{"compound": "otherwise chlorine-covered silicon (001)-(2×1) surface", "system": "reaction SiH2Cl2(g) → SiHCl2* + H* (dissociative adsorption) at the two atoms of one dimer (bare Si and bare Si), surface cell area 2.36 nm²", "method": "transition-state theory on RPBE//r²SCAN+rVV10", "remark": "r2SCAN+rVV10 missed its lab check on barriers", "base-10 logarithm of the per-site rate (s⁻¹, per free site) of barrier crossing from the gas at 1 Torr and 400 °C": -3.5, "base-10 logarithm of the per-site rate (s⁻¹, per free site) of barrier crossing from the gas at 1 Torr and 600 °C": -2.4, "base-10 logarithm of the per-site rate (s⁻¹, per free site) of barrier crossing from the gas at 1 Torr and 800 °C": -1.6, "base-10 logarithm of the per-site rate (s⁻¹, per free site) of barrier crossing from the gas at 1 Torr and 1000 °C": -1.1}
{"compound": "amorphous SiO2 with 4.1 OH per nm²", "system": "etch step (*O)3Si(OH) + HI(g) → (*O)3SiI + H2O(g) (HI replacing OH), at a site where one Si atom starts bonded to O at 1.59, O at 1.61, O at 1.64, O at 1.65 Å, 1.45 nm² cell", "method": "transition-state theory on HSE06-D3(BJ)//r²SCAN+rVV10", "remark": "r2SCAN+rVV10 missed its lab check on barriers; a lower path may exist; one patch of a glass that a learned potential made; one site of one small amorphous model; the surface is metastable, as it has a lower form", "log10 of the rate per empty site in s⁻¹ for gas-phase reactant at 1 Torr crossing the barrier at 25 °C": -19.3, "log10 of the rate per empty site in s⁻¹ for gas-phase reactant at 1 Torr crossing the barrier at 250 °C": -9.9, "log10 of the rate per empty site in s⁻¹ for gas-phase reactant at 1 Torr crossing the barrier at 600 °C": -4.8, "base-10 logarithm of the forward rate constant in s⁻¹ at 25 °C, with the adsorbed state as the initial state": -15.6, "base-10 logarithm of the forward rate constant in s⁻¹ at 250 °C, with the adsorbed state as the initial state": -3.4, "base-10 logarithm of the forward rate constant in s⁻¹ at 600 °C, with the adsorbed state as the initial state": 3.2}